Relaxed structures from a DFT study of these cases:
- a 2-atom Al cluster on bare rutile TiO2(110)
- a single Al adatom on bare rutile TiO2(110)
- a 3-atom Al cluster on bare rutile TiO2(110)
- a 4-atom Al cluster on bare rutile TiO2(110)
- a 5-atom Al cluster on bare rutile TiO2(110)
- a 6-atom Al cluster on bare rutile TiO2(110)

They can include metastable forms and reference structures, such as a clean host or a free molecule. Learned potentials proposed many of the starting structures, and made any amorphous part.

A slab (Al3H12O78Ti36, net moment 6.3 μB), relaxed in PBEsol with the first 54 atoms held:
129
Lattice="10.9719 0 0 3.3121 10.4601 0 0 0 28.6" pbc="T T F"
H 0.693 0.504 2
H 3.074 2.247 2
H 5.455 3.991 2
H 7.836 5.734 2
H 10.216 7.477 2
H 12.597 9.221 2
H 6.2 1.511 2.433
O 2.484 1.582 2.391
O 4.865 3.325 2.391
H 8.581 3.255 2.433
H 10.962 4.998 2.433
O 7.245 5.068 2.391
H 2.371 6.741 2.433
O 9.626 6.812 2.391
H 4.751 8.485 2.433
O 12.007 8.555 2.391
H 7.132 10.228 2.433
O 3.415 10.298 2.391
O 6.676 0.872 3.001
O 9.057 2.615 3.001
O 11.438 4.358 3.001
O 2.846 6.102 3.001
O 5.227 7.845 3.001
O 7.608 9.588 3.001
Ti 0 0 4.27
Ti 5.486 0 4.27
O 9.032 0.152 4.27
O 4.321 1.591 4.27
Ti 2.381 1.743 4.27
Ti 7.867 1.743 4.27
O 11.413 1.895 4.27
O 6.701 3.335 4.27
Ti 4.761 3.487 4.27
Ti 10.247 3.487 4.27
O 2.821 3.639 4.27
O 9.082 5.078 4.27
Ti 1.656 5.23 4.27
Ti 7.142 5.23 4.27
O 5.202 5.382 4.27
O 11.463 6.822 4.27
Ti 4.037 6.973 4.27
Ti 9.523 6.973 4.27
O 7.583 7.125 4.27
O 2.871 8.565 4.27
Ti 6.417 8.717 4.27
Ti 11.903 8.717 4.27
O 9.964 8.869 4.27
O 5.252 10.308 4.27
O 6.676 0.872 5.538
O 9.057 2.615 5.538
O 11.438 4.358 5.538
O 2.846 6.102 5.538
O 5.227 7.845 5.538
O 7.608 9.588 5.538
O 2.464 1.684 6.299
O 4.817 3.436 6.319
O 7.245 5.221 6.312
O 9.538 6.924 6.328
O 12.012 8.718 6.333
O 3.279 10.299 6.291
Ti 1.191 0.693 7.257
Ti 3.69 2.475 7.399
Ti 6.113 4.3 7.36
Ti 11.34 4.429 7.424
Ti 2.804 6.188 7.418
Ti 5.267 7.903 7.426
Ti 10.797 7.917 7.415
O 11.063 2.426 7.527
Ti 9.012 2.585 7.474
O 9.575 9.385 7.534
O 8.7 0.686 7.636
O 2.448 4.178 7.56
O 4.805 5.907 7.6
Ti 8.412 6.177 7.566
O 11.887 6.234 7.614
O 7.139 7.611 7.626
Ti 6.754 0.787 7.739
O 4.758 1.001 7.725
O 7.114 2.746 7.693
O 9.466 4.496 7.69
O 5.683 9.745 7.69
O 3.317 7.997 7.766
Ti 7.668 9.514 7.751
Ti 13.117 9.57 7.814
O 0.159 0.303 8.906
O 9.547 6.935 8.916
O 11.798 8.577 8.903
O 2.336 1.974 9.021
O 4.603 3.634 9.035
O 6.86 5.223 8.978
Al 11.204 2.22 9.319
Al 2.581 3.951 9.354
Al 4.929 5.73 9.394
O 6.81 0.76 9.635
O 11.715 4.014 9.574
O 3.055 5.714 9.64
O 7.694 9.431 9.64
O 9.437 2.495 9.702
O 5.21 7.466 9.853
Ti 9.633 6.887 10.704
Ti 12.059 8.609 10.699
Ti 3.358 10.206 10.713
Ti 2.54 1.457 10.844
Ti 7.32 5.106 10.78
Ti 4.987 3.263 10.862
O 5.323 10.137 11.026
O 4.413 1.476 11.07
Ti 7.976 1.546 11.112
O 0.569 1.761 11.075
O 6.849 3.233 11.095
O 2.909 3.511 11.119
O 9.231 4.995 11.076
O 11.598 6.698 11.068
Ti 6.631 8.584 11.131
O 10.137 8.716 11.098
Ti 8.982 10.273 11.083
O 9.178 0.009 11.154
O 5.282 5.226 11.152
O 7.748 6.963 11.167
O 2.946 8.405 11.269
Ti 10.22 3.415 11.43
Ti 1.738 5.231 11.543
Ti 4.212 7.035 11.575
O 6.789 0.747 12.185
O 7.746 9.484 12.191
O 9.08 2.487 12.351
O 11.522 4.252 12.447
O 2.974 5.995 12.539
O 5.457 7.835 12.466

A slab (Al3H12O78Ti36, net moment 6.3 μB), relaxed in rev-vdW-DF2 with the first 54 atoms held:
129
Lattice="10.9719 0 0 3.3121 10.4601 0 0 0 28.6" pbc="T T F"
H 0.693 0.504 2
H 3.074 2.247 2
H 5.455 3.991 2
H 7.836 5.734 2
H 10.216 7.477 2
H 12.597 9.221 2
H 6.2 1.511 2.433
O 2.484 1.582 2.391
O 4.865 3.325 2.391
H 8.581 3.255 2.433
H 10.962 4.998 2.433
O 7.245 5.068 2.391
H 2.371 6.741 2.433
O 9.626 6.812 2.391
H 4.751 8.485 2.433
O 12.007 8.555 2.391
H 7.132 10.228 2.433
O 3.415 10.298 2.391
O 6.676 0.872 3.001
O 9.057 2.615 3.001
O 11.438 4.358 3.001
O 2.846 6.102 3.001
O 5.227 7.845 3.001
O 7.608 9.588 3.001
Ti 0 0 4.27
Ti 5.486 0 4.27
O 9.032 0.152 4.27
O 4.321 1.591 4.27
Ti 2.381 1.743 4.27
Ti 7.867 1.743 4.27
O 11.413 1.895 4.27
O 6.701 3.335 4.27
Ti 4.761 3.487 4.27
Ti 10.247 3.487 4.27
O 2.821 3.639 4.27
O 9.082 5.078 4.27
Ti 1.656 5.23 4.27
Ti 7.142 5.23 4.27
O 5.202 5.382 4.27
O 11.463 6.822 4.27
Ti 4.037 6.973 4.27
Ti 9.523 6.973 4.27
O 7.583 7.125 4.27
O 2.871 8.565 4.27
Ti 6.417 8.717 4.27
Ti 11.903 8.717 4.27
O 9.964 8.869 4.27
O 5.252 10.308 4.27
O 6.676 0.872 5.538
O 9.057 2.615 5.538
O 11.438 4.358 5.538
O 2.846 6.102 5.538
O 5.227 7.845 5.538
O 7.608 9.588 5.538
O 2.469 1.694 6.315
O 4.808 3.448 6.342
O 7.225 5.211 6.338
O 9.547 6.922 6.336
O 12.02 8.704 6.345
O 3.302 10.305 6.304
Ti 1.202 0.7 7.293
Ti 3.69 2.477 7.445
Ti 6.097 4.298 7.414
Ti 11.348 4.424 7.442
Ti 2.807 6.188 7.431
Ti 5.267 7.906 7.426
Ti 10.806 7.916 7.45
Ti 9.014 2.587 7.491
O 9.578 9.382 7.547
O 8.706 0.681 7.647
O 11.065 2.423 7.561
O 2.45 4.186 7.604
Ti 8.418 6.177 7.575
O 11.885 6.234 7.647
O 7.141 7.611 7.638
O 7.111 2.745 7.734
O 9.465 4.496 7.715
O 4.809 5.924 7.66
O 5.693 9.751 7.734
Ti 6.758 0.784 7.775
O 4.763 1.002 7.769
O 3.327 8.003 7.809
Ti 7.672 9.508 7.813
Ti 13.123 9.568 7.835
O 0.158 0.298 8.948
O 9.539 6.934 8.949
O 11.809 8.581 8.948
O 6.887 5.251 9.025
O 2.327 1.99 9.068
O 4.612 3.669 9.084
Al 11.207 2.217 9.362
Al 2.575 3.955 9.409
Al 4.918 5.745 9.464
O 11.705 4.01 9.627
O 6.848 0.726 9.669
O 9.426 2.473 9.739
O 3.048 5.717 9.719
O 7.721 9.393 9.69
O 5.224 7.476 9.949
Ti 9.658 6.867 10.747
Ti 7.358 5.128 10.825
Ti 12.086 8.586 10.753
Ti 3.37 10.193 10.769
Ti 2.567 1.452 10.927
Ti 5.014 3.249 10.941
O 4.45 1.466 11
Ti 8.023 1.557 11.136
O 0.555 1.755 11.123
O 6.877 3.24 11.071
O 9.264 4.977 11.12
O 11.626 6.679 11.132
O 5.332 10.132 11.063
Ti 9.03 10.268 11.138
O 9.188 0 11.211
O 2.922 3.51 11.182
O 5.314 5.244 11.215
Ti 6.656 8.587 11.207
O 10.163 8.707 11.169
O 7.779 6.976 11.258
O 2.969 8.397 11.363
Ti 10.274 3.405 11.515
Ti 1.785 5.23 11.644
Ti 4.259 7.034 11.69
O 6.797 0.787 12.232
O 7.756 9.532 12.261
O 9.096 2.487 12.419
O 11.555 4.243 12.554
O 5.498 7.851 12.582
O 3.014 5.985 12.663

A slab (Al3H12O78Ti36, net moment 3.4 μB), relaxed in PBEsol with the first 54 atoms held:
129
Lattice="10.9719 0 0 3.3121 10.4601 0 0 0 28.6" pbc="T T F"
H 0.693 0.504 2
H 3.074 2.247 2
H 5.455 3.991 2
H 7.836 5.734 2
H 10.216 7.477 2
H 12.597 9.221 2
H 6.2 1.511 2.433
O 2.484 1.582 2.391
O 4.865 3.325 2.391
H 8.581 3.255 2.433
H 10.962 4.998 2.433
O 7.245 5.068 2.391
H 2.371 6.741 2.433
O 9.626 6.812 2.391
H 4.751 8.485 2.433
O 12.007 8.555 2.391
H 7.132 10.228 2.433
O 3.415 10.298 2.391
O 6.676 0.872 3.001
O 9.057 2.615 3.001
O 11.438 4.358 3.001
O 2.846 6.102 3.001
O 5.227 7.845 3.001
O 7.608 9.588 3.001
Ti 0 0 4.27
Ti 5.486 0 4.27
O 9.032 0.152 4.27
O 4.321 1.591 4.27
Ti 2.381 1.743 4.27
Ti 7.867 1.743 4.27
O 11.413 1.895 4.27
O 6.701 3.335 4.27
Ti 4.761 3.487 4.27
Ti 10.247 3.487 4.27
O 2.821 3.639 4.27
O 9.082 5.078 4.27
Ti 1.656 5.23 4.27
Ti 7.142 5.23 4.27
O 5.202 5.382 4.27
O 11.463 6.822 4.27
Ti 4.037 6.973 4.27
Ti 9.523 6.973 4.27
O 7.583 7.125 4.27
O 2.871 8.565 4.27
Ti 6.417 8.717 4.27
Ti 11.903 8.717 4.27
O 9.964 8.869 4.27
O 5.252 10.308 4.27
O 6.676 0.872 5.538
O 9.057 2.615 5.538
O 11.438 4.358 5.538
O 2.846 6.102 5.538
O 5.227 7.845 5.538
O 7.608 9.588 5.538
O 2.407 1.734 6.32
O 4.775 3.468 6.32
O 7.168 5.221 6.321
O 9.539 6.956 6.321
O 11.931 8.709 6.32
O 3.329 10.444 6.32
Ti 1.208 0.865 7.474
Ti 3.588 2.606 7.488
Ti 9.054 2.593 7.515
Ti 5.965 4.346 7.465
Ti 11.467 4.36 7.515
Ti 8.35 6.095 7.49
Ti 5.224 7.825 7.515
Ti 10.737 7.841 7.465
Ti 7.636 9.592 7.515
Ti 13.114 9.582 7.488
O 8.637 0.699 7.577
O 4.745 1.024 7.592
O 11.017 2.446 7.562
O 7.119 2.762 7.572
O 2.429 4.187 7.577
O 9.505 4.511 7.599
O 4.802 5.926 7.556
O 11.893 6.257 7.572
O 7.191 7.671 7.581
O 3.294 7.996 7.592
O 9.575 9.421 7.557
O 5.678 9.737 7.577
Ti 6.691 0.86 7.748
Ti 2.861 6.09 7.748
O 0.02 -0.001 8.868
O 2.388 1.733 8.868
O 4.783 3.486 8.88
O 7.136 5.21 8.862
O 9.556 6.983 8.862
O 11.911 8.706 8.879
O 9.011 2.582 9.546
O 11.493 4.399 9.546
O 5.215 7.768 9.546
O 7.695 9.585 9.546
O 6.697 0.855 9.648
O 2.866 6.085 9.648
Ti 10.144 3.639 10.527
Ti 6.559 8.535 10.529
Ti 7.112 5.182 10.648
Ti 9.588 6.996 10.648
Ti 2.457 1.774 10.655
Ti 4.797 3.487 10.672
Ti 11.905 8.691 10.672
Ti 14.243 10.405 10.655
O 9.064 0.101 11.034
O 4.326 1.613 11.024
O 11.448 1.859 11.028
O 2.871 3.601 11.034
O 9.064 5.115 10.956
O 7.639 7.061 10.968
O 2.86 8.574 11.024
O 5.254 10.318 11.024
Ti 7.887 1.72 11.096
O 6.725 3.347 11.063
Ti 1.683 5.211 11.096
O 5.247 5.364 11.072
O 11.454 6.811 11.061
Ti 4.047 6.964 11.096
O 9.978 8.828 11.07
Ti 8.815 10.455 11.096
O 9.26 2.594 12.109
O 11.407 4.167 12.108
O 5.291 8.013 12.109
O 7.44 9.585 12.108
O 6.693 0.86 12.172
O 2.863 6.09 12.172
Al 10.974 2.506 12.731
Al 5.725 9.673 12.729
Al 1.208 0.859 14.334

A slab (Al3H12O78Ti36, net moment 3.4 μB), relaxed in rev-vdW-DF2 with the first 54 atoms held:
129
Lattice="10.9719 0 0 3.3121 10.4601 0 0 0 28.6" pbc="T T F"
H 0.693 0.504 2
H 3.074 2.247 2
H 5.455 3.991 2
H 7.836 5.734 2
H 10.216 7.477 2
H 12.597 9.221 2
H 6.2 1.511 2.433
O 2.484 1.582 2.391
O 4.865 3.325 2.391
H 8.581 3.255 2.433
H 10.962 4.998 2.433
O 7.245 5.068 2.391
H 2.371 6.741 2.433
O 9.626 6.812 2.391
H 4.751 8.485 2.433
O 12.007 8.555 2.391
H 7.132 10.228 2.433
O 3.415 10.298 2.391
O 6.676 0.872 3.001
O 9.057 2.615 3.001
O 11.438 4.358 3.001
O 2.846 6.102 3.001
O 5.227 7.845 3.001
O 7.608 9.588 3.001
Ti 0 0 4.27
Ti 5.486 0 4.27
O 9.032 0.152 4.27
O 4.321 1.591 4.27
Ti 2.381 1.743 4.27
Ti 7.867 1.743 4.27
O 11.413 1.895 4.27
O 6.701 3.335 4.27
Ti 4.761 3.487 4.27
Ti 10.247 3.487 4.27
O 2.821 3.639 4.27
O 9.082 5.078 4.27
Ti 1.656 5.23 4.27
Ti 7.142 5.23 4.27
O 5.202 5.382 4.27
O 11.463 6.822 4.27
Ti 4.037 6.973 4.27
Ti 9.523 6.973 4.27
O 7.583 7.125 4.27
O 2.871 8.565 4.27
Ti 6.417 8.717 4.27
Ti 11.903 8.717 4.27
O 9.964 8.869 4.27
O 5.252 10.308 4.27
O 6.676 0.872 5.538
O 9.057 2.615 5.538
O 11.438 4.358 5.538
O 2.846 6.102 5.538
O 5.227 7.845 5.538
O 7.608 9.588 5.538
O 2.408 1.737 6.328
O 4.776 3.471 6.329
O 7.166 5.222 6.331
O 9.538 6.959 6.331
O 11.928 8.71 6.329
O 3.325 10.444 6.328
Ti 1.21 0.862 7.488
Ti 3.593 2.61 7.51
Ti 9.055 2.592 7.531
Ti 5.967 4.348 7.491
Ti 11.469 4.359 7.53
Ti 8.351 6.093 7.515
Ti 5.223 7.824 7.531
Ti 10.735 7.839 7.491
Ti 7.637 9.592 7.53
Ti 13.109 9.578 7.51
O 8.635 0.699 7.607
O 4.746 1.028 7.619
O 11.017 2.446 7.581
O 7.118 2.763 7.604
O 2.429 4.189 7.607
O 9.504 4.512 7.618
O 4.801 5.928 7.591
O 11.892 6.259 7.604
O 7.188 7.675 7.604
O 3.291 7.997 7.619
O 9.574 9.423 7.591
O 5.676 9.74 7.593
Ti 6.69 0.862 7.82
Ti 2.86 6.092 7.82
O 0.025 0.001 8.901
O 2.385 1.729 8.901
O 4.782 3.486 8.915
O 7.139 5.211 8.896
O 9.554 6.98 8.896
O 11.911 8.706 8.914
O 9.02 2.582 9.593
O 11.491 4.391 9.593
O 5.208 7.788 9.594
O 7.678 9.597 9.593
O 6.692 0.861 9.705
O 2.863 6.09 9.705
Ti 10.152 3.629 10.58
Ti 6.544 8.555 10.581
Ti 2.454 1.775 10.69
Ti 4.795 3.492 10.719
Ti 7.113 5.189 10.695
Ti 9.582 6.997 10.695
Ti 11.9 8.695 10.719
Ti 14.244 10.409 10.691
O 9.066 5.112 11.013
O 7.63 7.073 11.018
O 9.065 0.111 11.09
O 4.321 1.612 11.082
O 11.445 1.863 11.12
O 6.725 3.348 11.121
O 2.861 3.603 11.09
O 5.242 5.373 11.127
O 11.454 6.811 11.121
O 2.863 8.579 11.083
O 9.972 8.836 11.127
O 5.253 10.319 11.12
Ti 7.888 1.729 11.177
Ti 1.674 5.214 11.177
Ti 4.05 6.97 11.178
Ti 8.809 10.454 11.178
O 9.25 2.597 12.202
O 11.407 4.178 12.202
O 5.287 8.007 12.203
O 7.447 9.588 12.203
O 6.692 0.863 12.261
O 2.861 6.092 12.261
Al 10.961 2.524 12.83
Al 5.736 9.66 12.832
Al 1.212 0.866 14.477

A slab (Al4H12O78Ti36, net moment 4 μB), relaxed in r2SCAN+rVV10 with the first 54 atoms held:
130
Lattice="10.9719 0 0 3.3121 10.4601 0 0 0 28.6" pbc="T T F"
H 0.693 0.504 2
H 3.074 2.247 2
H 5.455 3.991 2
H 7.836 5.734 2
H 10.216 7.477 2
H 12.597 9.221 2
H 6.2 1.511 2.433
O 2.484 1.582 2.391
O 4.865 3.325 2.391
H 8.581 3.255 2.433
H 10.962 4.998 2.433
O 7.245 5.068 2.391
H 2.371 6.741 2.433
O 9.626 6.812 2.391
H 4.751 8.485 2.433
O 12.007 8.555 2.391
H 7.132 10.228 2.433
O 3.415 10.298 2.391
O 6.676 0.872 3.001
O 9.057 2.615 3.001
O 11.438 4.358 3.001
O 2.846 6.102 3.001
O 5.227 7.845 3.001
O 7.608 9.588 3.001
Ti 0 0 4.27
Ti 5.486 0 4.27
O 9.032 0.152 4.27
O 4.321 1.591 4.27
Ti 2.381 1.743 4.27
Ti 7.867 1.743 4.27
O 11.413 1.895 4.27
O 6.701 3.335 4.27
Ti 4.761 3.487 4.27
Ti 10.247 3.487 4.27
O 2.821 3.639 4.27
O 9.082 5.078 4.27
Ti 1.656 5.23 4.27
Ti 7.142 5.23 4.27
O 5.202 5.382 4.27
O 11.463 6.822 4.27
Ti 4.037 6.973 4.27
Ti 9.523 6.973 4.27
O 7.583 7.125 4.27
O 2.871 8.565 4.27
Ti 6.417 8.717 4.27
Ti 11.903 8.717 4.27
O 9.964 8.869 4.27
O 5.252 10.308 4.27
O 6.676 0.872 5.538
O 9.057 2.615 5.538
O 11.438 4.358 5.538
O 2.846 6.102 5.538
O 5.227 7.845 5.538
O 7.608 9.588 5.538
O 2.395 1.732 6.313
O 4.785 3.479 6.315
O 7.17 5.211 6.318
O 9.53 6.95 6.317
O 11.929 8.701 6.312
O 3.332 10.446 6.32
Ti 1.205 0.88 7.477
Ti 3.584 2.621 7.468
Ti 5.982 4.348 7.496
Ti 2.857 6.083 7.503
Ti 8.349 6.074 7.505
Ti 5.266 7.835 7.493
Ti 10.729 7.816 7.466
O 9.563 9.42 7.544
Ti 13.109 9.562 7.479
O 8.635 0.698 7.566
Ti 6.678 0.844 7.55
O 4.746 1.017 7.559
O 11.023 2.449 7.574
Ti 9.075 2.596 7.553
O 7.13 2.758 7.593
O 2.429 4.191 7.557
O 9.508 4.506 7.619
O 4.798 5.934 7.565
O 11.882 6.246 7.563
O 7.189 7.686 7.553
O 3.304 7.997 7.59
Ti 7.631 9.595 7.551
O 5.677 9.734 7.578
Ti 11.45 4.352 7.724
O 0.015 0.006 8.859
O 2.403 1.748 8.859
O 4.778 3.451 8.852
O 7.125 5.237 8.87
O 9.542 6.991 8.866
O 11.903 8.701 8.855
O 2.807 6.087 9.538
O 6.644 0.792 9.598
O 9.108 2.567 9.563
O 11.491 4.345 9.638
O 5.291 7.838 9.554
O 7.669 9.603 9.613
Ti 0.022 0.026 10.64
Ti 7.966 1.531 10.631
Ti 4.719 3.393 10.649
Ti 3.926 7.041 10.576
Ti 2.438 1.781 10.67
Ti 7.238 5.19 10.693
Ti 9.646 6.979 10.665
Ti 11.884 8.636 10.661
Ti 6.428 8.897 10.721
O 9.1 5.067 10.943
O 2.917 8.593 10.944
O 9.096 0.078 11.008
O 11.422 1.835 11.044
O 5.194 5.329 11.006
O 5.227 10.307 11.001
O 4.304 1.545 11.145
O 6.721 3.335 11.053
Ti 10.263 3.447 11.077
O 2.861 3.621 11.084
Ti 1.652 5.164 11.098
O 11.526 6.8 11.099
O 7.636 7.065 11.074
O 10.02 8.849 11.145
Ti 8.848 10.444 11.18
O 8.956 2.621 12.139
O 3.062 6.111 12.12
O 6.768 1.156 12.24
O 11.447 4.322 12.175
O 5.348 7.598 12.246
O 7.533 9.212 12.286
Al 7.289 2.838 12.788
Al 4.743 5.912 12.771
Al 7.091 7.49 12.819
Al 6.797 5.094 14.008

A slab (Al4H12O78Ti36, net moment 4.8 μB), relaxed in r2SCAN+rVV10 with the first 54 atoms held:
130
Lattice="10.9719 0 0 3.3121 10.4601 0 0 0 28.6" pbc="T T F"
H 0.693 0.504 2
H 3.074 2.247 2
H 5.455 3.991 2
H 7.836 5.734 2
H 10.216 7.477 2
H 12.597 9.221 2
H 6.2 1.511 2.433
O 2.484 1.582 2.391
O 4.865 3.325 2.391
H 8.581 3.255 2.433
H 10.962 4.998 2.433
O 7.245 5.068 2.391
H 2.371 6.741 2.433
O 9.626 6.812 2.391
H 4.751 8.485 2.433
O 12.007 8.555 2.391
H 7.132 10.228 2.433
O 3.415 10.298 2.391
O 6.676 0.872 3.001
O 9.057 2.615 3.001
O 11.438 4.358 3.001
O 2.846 6.102 3.001
O 5.227 7.845 3.001
O 7.608 9.588 3.001
Ti 0 0 4.27
Ti 5.486 0 4.27
O 9.032 0.152 4.27
O 4.321 1.591 4.27
Ti 2.381 1.743 4.27
Ti 7.867 1.743 4.27
O 11.413 1.895 4.27
O 6.701 3.335 4.27
Ti 4.761 3.487 4.27
Ti 10.247 3.487 4.27
O 2.821 3.639 4.27
O 9.082 5.078 4.27
Ti 1.656 5.23 4.27
Ti 7.142 5.23 4.27
O 5.202 5.382 4.27
O 11.463 6.822 4.27
Ti 4.037 6.973 4.27
Ti 9.523 6.973 4.27
O 7.583 7.125 4.27
O 2.871 8.565 4.27
Ti 6.417 8.717 4.27
Ti 11.903 8.717 4.27
O 9.964 8.869 4.27
O 5.252 10.308 4.27
O 6.676 0.872 5.538
O 9.057 2.615 5.538
O 11.438 4.358 5.538
O 2.846 6.102 5.538
O 5.227 7.845 5.538
O 7.608 9.588 5.538
O 10.965 0.011 6.31
O 2.388 1.761 6.311
O 4.756 3.495 6.312
O 7.147 5.25 6.31
O 9.52 6.977 6.311
O 11.915 8.731 6.312
Ti 1.202 0.867 7.456
Ti 6.664 0.875 7.526
O 4.732 1.039 7.522
Ti 3.572 2.629 7.493
Ti 9.071 2.629 7.543
Ti 5.968 4.357 7.456
O 9.491 4.521 7.53
Ti 8.342 6.109 7.495
Ti 5.217 7.842 7.542
Ti 10.725 7.844 7.464
O 3.288 8.014 7.53
Ti 7.617 9.607 7.526
Ti 13.099 9.593 7.495
O 8.627 0.72 7.635
O 11.009 2.456 7.566
O 7.123 2.777 7.551
O 2.412 4.208 7.633
Ti 11.424 4.353 7.556
O 4.798 5.943 7.565
Ti 2.864 6.12 7.556
O 11.879 6.263 7.591
O 7.172 7.689 7.635
O 9.556 9.435 7.558
O 5.666 9.744 7.551
O 2.4 1.722 8.868
O 4.788 3.471 8.868
O 7.158 5.179 8.858
O 9.552 6.966 8.858
O 11.914 8.695 8.858
O 3.368 10.438 8.858
O 6.58 0.906 9.559
O 9.095 2.712 9.616
O 11.301 4.365 9.602
O 2.891 6.241 9.602
O 5.133 7.844 9.615
O 7.613 9.697 9.56
Ti 12.528 5.376 10.515
Ti 0.042 0.019 10.649
Ti 7.991 1.614 10.569
Ti 7.122 5.204 10.649
Ti 6.512 8.566 10.569
Ti 2.246 1.79 10.65
Ti 4.769 3.637 10.651
Ti 9.562 7 10.654
Ti 11.877 8.696 10.654
O 9.066 0.141 10.882
O 2.757 3.737 10.911
O 7.593 7.097 10.882
O 9.961 8.882 11.041
Ti 8.819 10.442 11.018
O 11.323 1.887 11.075
O 9.065 5.131 11.137
O 5.248 5.473 11.075
O 11.458 6.839 11.052
O 2.837 8.605 11.137
O 6.654 3.339 11.171
Ti 10.176 3.544 11.22
Ti 4.013 7.066 11.22
O 5.272 10.362 11.171
O 4.222 1.737 11.395
O 6.744 0.897 12.094
O 7.574 9.539 12.094
O 8.765 2.62 12.221
O 11.613 4.319 12.201
O 2.842 5.93 12.201
O 5.321 8.133 12.221
Al 2.4 4.224 12.701
Al 6.943 2.516 12.819
Al 5.97 9.838 12.819
Al 3.988 2.057 13.25

A slab (Al4H12O78Ti36, net moment 4.5 μB), relaxed in r2SCAN+rVV10 with the first 54 atoms held:
130
Lattice="10.9719 0 0 3.3121 10.4601 0 0 0 28.6" pbc="T T F"
H 0.693 0.504 2
H 3.074 2.247 2
H 5.455 3.991 2
H 7.836 5.734 2
H 10.216 7.477 2
H 12.597 9.221 2
H 6.2 1.511 2.433
O 2.484 1.582 2.391
O 4.865 3.325 2.391
H 8.581 3.255 2.433
H 10.962 4.998 2.433
O 7.245 5.068 2.391
H 2.371 6.741 2.433
O 9.626 6.812 2.391
H 4.751 8.485 2.433
O 12.007 8.555 2.391
H 7.132 10.228 2.433
O 3.415 10.298 2.391
O 6.676 0.872 3.001
O 9.057 2.615 3.001
O 11.438 4.358 3.001
O 2.846 6.102 3.001
O 5.227 7.845 3.001
O 7.608 9.588 3.001
Ti 0 0 4.27
Ti 5.486 0 4.27
O 9.032 0.152 4.27
O 4.321 1.591 4.27
Ti 2.381 1.743 4.27
Ti 7.867 1.743 4.27
O 11.413 1.895 4.27
O 6.701 3.335 4.27
Ti 4.761 3.487 4.27
Ti 10.247 3.487 4.27
O 2.821 3.639 4.27
O 9.082 5.078 4.27
Ti 1.656 5.23 4.27
Ti 7.142 5.23 4.27
O 5.202 5.382 4.27
O 11.463 6.822 4.27
Ti 4.037 6.973 4.27
Ti 9.523 6.973 4.27
O 7.583 7.125 4.27
O 2.871 8.565 4.27
Ti 6.417 8.717 4.27
Ti 11.903 8.717 4.27
O 9.964 8.869 4.27
O 5.252 10.308 4.27
O 6.676 0.872 5.538
O 9.057 2.615 5.538
O 11.438 4.358 5.538
O 2.846 6.102 5.538
O 5.227 7.845 5.538
O 7.608 9.588 5.538
O 2.403 1.738 6.313
O 4.768 3.478 6.309
O 7.174 5.234 6.316
O 9.53 6.965 6.317
O 11.925 8.704 6.313
O 3.329 10.45 6.31
O 8.64 0.704 7.542
Ti 1.209 0.867 7.47
Ti 3.594 2.61 7.492
Ti 9.057 2.595 7.546
O 7.123 2.77 7.544
Ti 5.971 4.358 7.457
Ti 11.443 4.358 7.496
Ti 2.876 6.104 7.514
Ti 8.351 6.095 7.515
Ti 10.714 7.835 7.474
Ti 13.114 9.583 7.47
Ti 6.694 0.871 7.567
O 4.745 1.033 7.585
O 11.013 2.447 7.564
O 2.415 4.185 7.567
O 9.499 4.507 7.574
O 4.811 5.939 7.551
O 11.887 6.255 7.561
O 7.187 7.677 7.597
O 3.287 7.996 7.581
O 9.566 9.423 7.571
Ti 7.606 9.571 7.553
O 5.669 9.738 7.567
Ti 5.237 7.839 7.703
O 2.385 1.724 8.849
O 4.79 3.494 8.848
O 7.147 5.203 8.864
O 9.572 6.963 8.873
O 11.901 8.739 8.856
O 3.33 10.458 8.863
O 2.911 6.073 9.534
O 6.743 0.913 9.587
O 9.014 2.564 9.594
O 11.419 4.344 9.552
O 5.214 7.842 9.633
O 7.581 9.607 9.558
Ti 5.395 0.202 10.637
Ti 2.357 1.69 10.648
Ti 1.811 5.113 10.602
Ti 11.952 8.767 10.632
Ti 10.239 3.296 10.696
Ti 4.813 3.54 10.656
Ti 7.043 5.192 10.666
Ti 9.445 6.987 10.691
Ti 3.367 10.456 10.665
O 4.3 1.65 10.996
O 11.439 1.896 11.037
O 2.825 3.599 10.964
O 11.517 6.883 11.014
O 7.6 7.1 10.967
O 2.838 8.571 11
O 9.079 0.133 11.094
O 6.678 3.325 11.137
O 9.076 5.112 11.059
O 5.165 5.378 11.092
Ti 4.066 7.027 11.075
Ti 6.427 8.72 11.066
O 9.997 8.846 11.054
O 5.277 10.318 11.103
Ti 7.847 1.713 11.164
O 2.671 6.099 12.121
O 7.753 9.554 12.123
O 6.615 0.561 12.238
O 11.37 4.609 12.243
O 5.237 7.85 12.166
O 9.171 2.977 12.275
Al 9.625 4.692 12.811
Al 11.969 6.292 12.78
Al 9.412 9.343 12.784
Al 9.901 7.088 14.002
